First-principles data

GGA-PBEsol predicts that Ba4RhAg3 (space group R-3m) has a bulk modulus of 33 GPa. GGA-PBEsol predicts that strontium nickel copper silicide (SrNiCuSi) (space group P63mc, hexagonal) (under uniaxial strain of +1.6% in the [11-20] direction) has a volume of 18.7 Å³ per atom. rVV10 gives Mo2Pt2S5Te3 (space group P3m1, trigonal) a density of states within about 0.4 eV of the Fermi level of 0.505 states/eV per atom. r²SCAN gives cesium potassium arsenide (CsK5As2) (space group P3m1, trigonal) (using the CsK5P2 cell parameters) an elastic constant C33 of 35.29 GPa, an elastic constant C44 of 5.29 GPa, a Poisson's ratio (Hill average) of 0.316, a longitudinal speed of sound in a polycrystal of 3.232 km/s, a transverse speed of sound in a polycrystal of 1.676 km/s and an elastic Debye temperature of 167.8 K. PBEsol+DMFT gives intermetallic Fe2CoMn3 (space group P2/m, monoclinic) (biaxial ε_∥ = -0.5%, (010) plane) a largest lasting moment of a d shell in the paramagnet of 0.800 μB, a largest instantaneous moment of a d shell of 2.191 μB and a mass enhancement of the quasiparticles of 1.827. GGA-PBEsol gives Li3TaSSe3 (space group R3m, rhombohedral) a shear modulus (Hill average) of 5.69 GPa, a Young's modulus (Hill average) of 14.46 GPa, an elastic constant C11 of 17.31 GPa, an elastic constant C12 of 4.91 GPa and an elastic constant C13 of 8.76 GPa. AM05 predicts that ZnIn2SnO6 (space group R3) has a hole mass (harmonic mean over directions) of 2.067 m_e. MVS gives cadmium tin copper oxide (Cd2SnCuO4) (space group Imm2, orthorhombic) a density of states within about 0.2 eV of the Fermi level of 0.302 states/eV per atom.